α-quartz SiO₂ in P3₂21, No. 154, interstitial sodium atom adjacent to a substitutional gallium impurity at the silicon site (Naᵢ–Ga_Si), charge +1, spin 1/2, about C1 symmetry, nucleus: O with 2 Si at 1.60 to 1.63 Å, 2.54 Å from the atom with the most spin by DD-PBE0 on HSE06 geometries (remark: HSE06, which gave the structure, may spread the hole too far) -> isotropic hyperfine interaction with the oxygen-17 nucleus -13.4 MHz, anisotropic ¹⁷O hyperfine coupling constant b (A∥ = a + 2b) -8.31 MHz, ¹⁷O quadrupolar coupling constant CQ -5.31 MHz, net spin within the atom's Voronoi cell 0.042 electrons
rocksalt MgO, magnesium-site vacancy adjacent to a substitutional sodium impurity at the magnesium site (V_Mg–Na_Mg), charge +1, spin 2, about C2v symmetry, nucleus: O with 6 Mg at 2.07 to 2.14 Å, 2.81 Å from the atom with the most spin, mean of 2 alike by DD-PBE0 on HSE06 geometries -> isotropic hyperfine interaction with the oxygen-17 nucleus -1.99 MHz, anisotropic ¹⁷O hyperfine coupling constant b (A∥ = a + 2b) -2.29 MHz, ¹⁷O quadrupolar coupling constant CQ -0.98 MHz, net spin within the atom's Voronoi cell 0.050 electrons
α-Al2O3 in R-3c, Au on Al's site, charge 0, spin 1, about C3 symmetry, nucleus: O with 4 Al at 1.83 to 2.00 Å, 4.21 Å from the atom with the most spin, mean of 3 alike by DD-PBE0 on HSE06 geometries -> isotropic hyperfine interaction with the oxygen-17 nucleus -2.63 MHz, anisotropic ¹⁷O hyperfine coupling constant b (A∥ = a + 2b) -0.81 MHz, ¹⁷O quadrupolar coupling constant CQ 2.17 MHz, net spin within the atom's Voronoi cell 0.008 electrons
hafnon (HfSiO₄), silicon-site vacancy (V_Si), charge +2, spin 2, about Cs symmetry, nucleus: O with 1 O at 1.32 Å and 2 Hf at 2.27 to 2.81 Å, 5.44 Å from the atom with the most spin by r2SCAN on HSE06 geometries (remark: a lower, rearranged state exists; the state is in doubt; in a test radical the isotropic part was over 25% off the all-electron value) -> isotropic hyperfine interaction with the oxygen-17 nucleus -20.1 MHz, anisotropic ¹⁷O hyperfine coupling constant b (A∥ = a + 2b) -19.0 MHz
monoclinic ZrO₂ in P2₁/c, No. 14, substitutional scandium impurity at the zirconium site adjacent to a substitutional niobium impurity at the zirconium site (Sc_Zr–Nb_Zr), charge +1, spin 1/2, about C1 symmetry, nucleus: O with 3 Zr at 2.06 to 2.23 Å, 2.61 Å from the atom with the most spin by PBEsol on HSE06 geometries (remark: a lower, rearranged state exists) -> isotropic hyperfine interaction with the oxygen-17 nucleus -10.2 MHz, anisotropic ¹⁷O hyperfine coupling constant b (A∥ = a + 2b) -17.3 MHz, ¹⁷O quadrupolar coupling constant CQ -2.03 MHz, net spin within the atom's Voronoi cell 0.112 electrons
cubic Y₂O₃, substitutional calcium impurity at the yttrium site adjacent to a substitutional aluminum impurity at the yttrium site (Ca_Y–Al_Y), charge 0, spin 1/2, on the Y site with 6 O at a mean 2.28 Å and the Y site with 6 O at a mean 2.28 Å, about C1 symmetry, nucleus: O with 2 Y at 2.22 to 2.28 Å and 1 Ca at 2.37 Å, with the most spin by HSE (remark: a lower, rearranged state exists) -> isotropic hyperfine interaction with the oxygen-17 nucleus -41.5 MHz, anisotropic ¹⁷O hyperfine coupling constant b (A∥ = a + 2b) -122 MHz, ¹⁷O quadrupolar coupling constant CQ -14.9 MHz, asymmetry parameter of the electric-field-gradient (EFG) tensor 0.06, net spin within the atom's Voronoi cell 0.830 electrons, s-orbital spin population in the atom's PAW sphere 0.011 electrons
o-HfO₂ in Pca2₁, No. 29, oxygen self-interstitial adjacent to a substitutional silicon impurity at the hafnium site (Oᵢ–Si_Hf), charge +1, spin 1/2, about C1 symmetry, nucleus: O with 3 Hf at 1.99 to 2.07 Å, 2.38 Å from the atom with the most spin by DD-PBE0 on HSE06 geometries (remark: the electron may be partly the host's own) -> isotropic hyperfine interaction with the oxygen-17 nucleus -7.54 MHz, anisotropic ¹⁷O hyperfine coupling constant b (A∥ = a + 2b) -6.23 MHz, ¹⁷O quadrupolar coupling constant CQ -1.13 MHz, net spin within the atom's Voronoi cell 0.035 electrons
Hf1 O4 Zr1 in Pc, No. 7, substitutional yttrium impurity at the hafnium site adjacent to a substitutional nitrogen impurity at the oxygen site (Y_Hf–N_O), polar orthorhombic phase, Hf and Zr in alternate (001) planes, charge +3, spin 1/2, on the O site with 2 Hf and 1 Zr at a mean 2.11 Å, about C1 symmetry, nucleus: O with 2 Zr at 2.13 to 2.25 Å and 2 Hf at 2.13 to 2.34 Å, 2.53 Å from the atom with the most spin by HSE -> isotropic hyperfine interaction with the oxygen-17 nucleus -3.82 MHz, anisotropic ¹⁷O hyperfine coupling constant b (A∥ = a + 2b) -3.22 MHz, ¹⁷O quadrupolar coupling constant CQ -1.39 MHz, asymmetry parameter of the electric-field-gradient (EFG) tensor 0.34, net spin within the atom's Voronoi cell 0.017 electrons, s-orbital spin population in the atom's PAW sphere 0.001 electrons
β-Ga2O3 in C2/m, Fe on Ga's site next to Si on Ga's site, charge +1, spin 5/2, on the Ga site with 4 O at a mean 1.84 Å and the Ga site with 6 O at a mean 2.00 Å, about Cs symmetry, nucleus: O with 1 Si at 1.65 Å and 1 Fe at 2.10 Å, 2.1 Å from the atom with the most spin by HSE -> isotropic hyperfine interaction with the oxygen-17 nucleus -9.75 MHz, anisotropic ¹⁷O hyperfine coupling constant b (A∥ = a + 2b) -2.43 MHz, ¹⁷O quadrupolar coupling constant CQ -3.51 MHz, asymmetry parameter of the electric-field-gradient (EFG) tensor 0.09, net spin within the atom's Voronoi cell 0.066 electrons, s-orbital spin population in the atom's PAW sphere 0.006 electrons
rutile SnO2 in P42/mnm, Zn on Sn's site, charge -1, spin 1/2, about Cs symmetry, nucleus: O with 2 Sn at 2.13 to 2.16 Å and 1 Zn at 2.28 Å, with the most spin by r2SCAN on HSE06 geometries (remark: in a test radical the isotropic part was over 25% off the all-electron value) -> isotropic hyperfine interaction with the oxygen-17 nucleus -90.6 MHz, anisotropic ¹⁷O hyperfine coupling constant b (A∥ = a + 2b) -112 MHz
hexagonal La₂O₃ in P3̄m1, No. 164, substitutional antimony impurity at the lanthanum site (Sb_La), charge -1, spin 1/2, about Cs symmetry, nucleus: O with 5 La at 2.43 to 2.82 Å, 2.8 Å from the atom with the most spin by HSE (remark: this charge is never the stable one) -> isotropic hyperfine interaction with the oxygen-17 nucleus -20.6 MHz, anisotropic ¹⁷O hyperfine coupling constant b (A∥ = a + 2b) -7.37 MHz, net spin within the atom's Voronoi cell 0.064 electrons, s-orbital spin population in the atom's PAW sphere 0.003 electrons, integrated p spin density inside the atomic PAW sphere 0.036 electrons
wurtzite ZnO, interstitial hydrogen atom adjacent to a substitutional silver impurity at the zinc site (Hᵢ–Ag_Zn), charge +1, spin 1/2, about Cs symmetry, nucleus: O with 4 Zn at 1.99 to 2.00 Å, 2.99 Å from the atom with the most spin by PBEsol on HSE06 geometries (remark: sensitive to the k-mesh) -> isotropic hyperfine interaction with the oxygen-17 nucleus -5.01 MHz, anisotropic ¹⁷O hyperfine coupling constant b (A∥ = a + 2b) -1.35 MHz, ¹⁷O quadrupolar coupling constant CQ -0.68 MHz, net spin within the atom's Voronoi cell 0.009 electrons
bixbyite In2O3 in Ia-3, Ir on In's site, charge +2, spin 1, on the In site with 6 O at a mean 2.18 Å, about Ci symmetry, nucleus: O with 1 Ir at 1.91 Å and 3 In at 2.27 to 2.40 Å, 1.91 Å from the atom with the most spin, mean of 2 alike by HSE -> isotropic hyperfine interaction with the oxygen-17 nucleus -9.08 MHz, anisotropic ¹⁷O hyperfine coupling constant b (A∥ = a + 2b) 9.76 MHz, ¹⁷O quadrupolar coupling constant CQ -3.44 MHz, asymmetry parameter of the electric-field-gradient (EFG) tensor 0.34, net spin within the atom's Voronoi cell 0.228 electrons, s-orbital spin population in the atom's PAW sphere 0.004 electrons
rutile TiO₂, oxygen-site vacancy adjacent to a substitutional gallium impurity at the titanium site (V_O–Ga_Ti), charge 0, spin 1/2, about C1 symmetry, nucleus: O with 3 Ti at 1.86 to 2.01 Å, 2.01 Å from the atom with the most spin by HSE (remark: the defect's images may have set the spin's place) -> isotropic hyperfine interaction with the oxygen-17 nucleus 6.36 MHz, anisotropic ¹⁷O hyperfine coupling constant b (A∥ = a + 2b) -2.82 MHz, net spin within the atom's Voronoi cell 0.014 electrons, s-orbital spin population in the atom's PAW sphere -0.001 electrons, integrated p spin density inside the atomic PAW sphere -0.009 electrons
alpha-quartz GeO₂, interstitial hydrogen atom adjacent to a substitutional hafnium impurity at the germanium site (Hᵢ–Hf_Ge), charge 0, spin 1/2, about C1 symmetry, nucleus: O with 2 Ge at 1.73 to 1.80 Å, 1.8 Å from the atom with the most spin by PBEsol on HSE06 geometries (remark: this charge is never the stable one) -> isotropic hyperfine interaction with the oxygen-17 nucleus -88.8 MHz, anisotropic ¹⁷O hyperfine coupling constant b (A∥ = a + 2b) -22.9 MHz, ¹⁷O quadrupolar coupling constant CQ -6.55 MHz, net spin within the atom's Voronoi cell 0.148 electrons
antiferrodistortive SrTiO₃, substitutional platinum impurity at the titanium site (Pt_Ti), charge +1, spin 1/2, about C1 symmetry, nucleus: O with 1 Pt at 1.95 Å, 1 Ti at 2.01 Å and 2 Sr at 2.65 to 2.69 Å, 1.95 Å from the atom with the most spin by r2SCAN on HSE06 geometries (remark: some of the distortion may be the host's own; in a test radical the isotropic part was over 25% off the all-electron value) -> isotropic hyperfine interaction with the oxygen-17 nucleus -9.64 MHz, anisotropic ¹⁷O hyperfine coupling constant b (A∥ = a + 2b) -14.6 MHz